Formula	Case	Method	Remark	Result
H3PO4-assisted hydrolysis of the Si–N bond in the silicon nitride cluster model Si(NH2)F2-N(SiH3)2 in aqueous solution	with 3 extra explicit water molecules and 1 M etchant, via an associative route	r²SCAN-D4/SMD//B3LYP-D4	this method missed its lab check; probably overstates the barrier, as another protonated group would leave first; another of the molecules may react from a side branch more easily; ωB97M-V's Si-N barriers are far below those from measured etch rates	ΔG‡(25 °C, largest rise from reactants or any earlier minimum) 35.2 kJ mol⁻¹; per-bond log10 TST rate (rate in s⁻¹) for 1 M etchant at T = 25 °C 6.6
Al–N bond cleavage in Al(OH)2(H2O)-NH2 (a cluster model of AlN) by HF in aqueous solution	3 additional explicit waters, etchant concentration 1 mol/L, via initial coordination of the entering group to the metal	PBE0-D3(BJ)/SMD//B3LYP-D4	this method missed its lab check; the metal has fewer neighbors than in many solids, so may react far more easily than its film; the metal may hold too few waters; ωB97M-V's barriers on metals are below measured ones	ΔG‡(25 °C, largest rise from reactants or any earlier minimum) 30.7 kJ mol⁻¹; per-bond log10 TST rate (rate in s⁻¹) for 1 M etchant at T = 25 °C 7.4
the aqueous cleavage of the In-P bond of In(OH)2(H2O)-PH2 (a cluster model of InP) by OH⁻	4 further explicit waters, etchant at 1 mol/L, an alternative to the lowest path found, hydrolysis	LC-ωPBE-D3(BJ)/SMD//B3LYP-D4	this method missed its lab check; the metal has fewer neighbors than in many solids, so may react far more easily than its film; the metal may hold too few waters; ωB97M-V's barriers on metals are below measured ones	ΔG‡(25 °C, largest rise from reactants or any earlier minimum) 95.8 kJ mol⁻¹
the aqueous oxidation of the Si-Si bond of SiF3-Si(SiH3)2GeH3 (a cluster model of SiGe) by HO2⁻	3 further explicit waters, etchant at 1 mol/L, multistep oxidation	ωB97M-V/SMD//B3LYP-D4	this method missed its lab check	ΔG‡(25 °C, largest rise from reactants or any earlier minimum) 37.4 kJ mol⁻¹; per-bond log10 TST rate (rate in s⁻¹) for 1 M etchant at T = 25 °C 6.2
the aqueous cleavage of the Si-O bond of Si(OH)F2-OSi(OH)3 (a cluster model of SiO2) by HO2⁻ (keeping its O-O bond)	3 further explicit waters, etchant at 1 mol/L, associative path	ωB97M-V/C-PCM//B3LYP-D4	this method missed its lab check	Gibbs free energy of activation ΔG‡ at 25 °C for the greatest climb from the reactants or any previously reached minimum (whether or not on the path) 84.7 kJ mol⁻¹; per-bond log10 TST rate (rate in s⁻¹) for 1 M etchant at T = 25 °C -2.0
Si(OH)3-OSi(CH3)3 cluster (model of a silylated oxide or low-k film) undergoing Si-O bond scission by H3O⁺ acid hydrolysis in water	with 3 extra explicit water molecules and 1 M etchant, via an associative route	PBE0-D3(BJ)/SMD//B3LYP-D4	this method missed its lab check; probably too high, as the hydronium must stay beside the bond	ΔG‡(25 °C, largest rise from reactants or any earlier minimum) 90.7 kJ mol⁻¹; per-bond log10 TST rate (rate in s⁻¹) for 1 M etchant at T = 25 °C -3.1
Ga–As bond cleavage in Ga(OH)2(H2O)-AsH2 (a cluster model of GaAs) by HCl in aqueous solution	extra explicit H2O: 3, etchant: 1 mol/L, preassociated, pathway: metal binds incoming ligand first	ωB97M-V/SMD//B3LYP-D4	this method missed its lab check; the metal has fewer neighbors than in many solids, so may react far more easily than its film; the metal may hold too few waters; ωB97M-V's barriers on metals are below measured ones	ΔG‡(25 °C, largest rise from reactants or any earlier minimum) 81.2 kJ mol⁻¹; log10 of the reaction rate per bond in 1/s from the Eyring equation at 25 °C with the preassociated etchant complex at 1 M -1.4
Sc–O bond cleavage in ScF2(H2O)-OSc(OH)2(H2O) (a cluster model of Sc2O3) by HF in aqueous solution	3 additional explicit waters, etchant concentration 1 mol/L, via initial coordination of the entering group to the metal	r²SCAN-D4/SMD//B3LYP-D4	this method missed its lab check; the metal has fewer neighbors than in many solids, so may react far more easily than its film; the metal may hold too few waters; ωB97M-V's barriers on metals are below measured ones; forms with a further bridge, which can be much lower, were left out	ΔG‡(25 °C, largest rise from reactants or any earlier minimum) 37.8 kJ mol⁻¹; per-bond log10 TST rate (rate in s⁻¹) for 1 M etchant at T = 25 °C 6.2
OH⁻-mediated Si–N bond breaking in the SiF3-NHSiF3 cluster model of silicon nitride in water	3 additional explicit water molecules, 1 M etchant, associative pathway, not the lowest path found	ωB97M-V/SMD//B3LYP-D4	this method missed its lab check; ωB97M-V's Si-N barriers are far below those from measured etch rates	ΔG‡(25 °C, largest rise from reactants or any earlier minimum) 84.7 kJ mol⁻¹
the aqueous cleavage of the Hf-N bond of HfF3-NHHf(OH)3 (a cluster model of the oxidised surface of a nitride of Hf) by water	3 further explicit waters, in pure water, hydrolysis	ωB97M-V/C-PCM//B3LYP-D4	this method missed its lab check; the metal has fewer neighbors than in many solids, so may react far more easily than its film; the metal may hold too few waters; ωB97M-V's barriers on metals are below measured ones; forms with a further bridge, which can be much lower, were left out	ΔG‡(25 °C, largest rise from reactants or any earlier minimum) 72.5 kJ mol⁻¹; lg(k/s⁻¹) per bond from Eyring theory in pure H2O at 25 °C 0.1
In–P bond cleavage in In(OH)2(H2O)-PH2 (a cluster model of InP) by HF in aqueous solution	1 more explicit water molecule(s), etchant 1 M, mechanism in which the metal first takes up the new group	r²SCAN-D4/SMD//B3LYP-D4	this method missed its lab check; the metal has fewer neighbors than in many solids, so may react far more easily than its film; the metal may hold too few waters; ωB97M-V's barriers on metals are below measured ones	Gibbs free energy of activation ΔG‡ at 25 °C for the greatest climb from the reactants or any previously reached minimum (whether or not on the path) 86.2 kJ mol⁻¹; per-bond log10 TST rate (rate in s⁻¹) for 1 M etchant at T = 25 °C -2.3
reaction of the HF2⁻ ion with Ge(GeH3)(SiH3)2-H (a cluster model of SiGe) in water that breaks the Ge-H bond	adduct-free direct pathway, 1 M etchant, 3 added explicit waters	ωB97M-V/SMD//B3LYP-D4	this method missed its lab check; ωB97M-V's barriers for Ge and SiGe are far above those from measured etch rates	ΔG‡(25 °C, largest rise from reactants or any earlier minimum) 137.0 kJ mol⁻¹; per-bond log10 TST rate (rate in s⁻¹) for 1 M etchant at T = 25 °C -11.2; base-10 logarithm of the second-order rate constant per bond in L/(mol·s) from the Eyring equation at 25 °C and infinite dilution -11.2
aqueous cleavage of the Si-O bond of Si(CH2OH)(OH)2-OSiH3 (a cluster model of a low-k film or a silane's monolayer) by H3PO4	with 3 extra explicit water molecules and 1 M etchant, via an associative route	LC-ωPBE-D3(BJ)/SMD//B3LYP-D4	this method missed its lab check	ΔG‡(25 °C, largest rise from reactants or any earlier minimum) 63.6 kJ mol⁻¹; per-bond log10 TST rate (rate in s⁻¹) for 1 M etchant at T = 25 °C 1.6
reaction in water in which peracetic acid oxidizes the Si–Si bond of SiF3–SiH(SiH3)2 (a molecular model of silicon)	stepwise oxidative pathway, 1 M etchant, 3 added explicit waters	r²SCAN-D4/SMD//B3LYP-D4	this method missed its lab check	ΔG‡(25 °C, largest rise from reactants or any earlier minimum) 24.9 kJ mol⁻¹; per-bond log10 TST rate (rate in s⁻¹) for 1 M etchant at T = 25 °C 8.4
wet chemical oxidation of the Si-Si bond of SiF3-SiH2OH (Si cluster model) with aqueous H2O2	stepwise oxidative pathway, 1 M etchant, 3 added explicit waters	ωB97M-V/SMD//B3LYP-D4	this method missed its lab check	ΔG‡(25 °C, largest rise from reactants or any earlier minimum) 50.9 kJ mol⁻¹; per-bond log10 TST rate (rate in s⁻¹) for 1 M etchant at T = 25 °C 3.9; base-10 logarithm of the second-order rate constant per bond in L/(mol·s) from the Eyring equation at 25 °C and infinite dilution 3.9
reaction of the SiCN model cluster Si(CH3)(NH2)2-NHSiH3 with HF2⁻ and NH4⁺ in water that breaks the Si–N bond	associative mechanism, not the lowest pathway located, 3 additional explicit waters, preformed etchant complex at 1 mol/L	r²SCAN-D4/SMD//B3LYP-D4	this method missed its lab check; ωB97M-V's Si-N barriers are far below those from measured etch rates	ΔG‡(25 °C, largest rise from reactants or any earlier minimum) 47.3 kJ mol⁻¹